DFT results

Within PET-OMAD-S (machine-learned potential), cubic AgCl$_6$CsKSb (F$\bar{4}$3m) (remark: doubtful: the cell and its end members may not have kept one structure) is found to have an energy of mixing ΔE$_{mix}$ (reference states: Cs$_2$AgSbCl$_6$ and K$_2$AgSbCl$_6$, both in space group Fm$\bar{3}$m) of 0.587 meV per atom.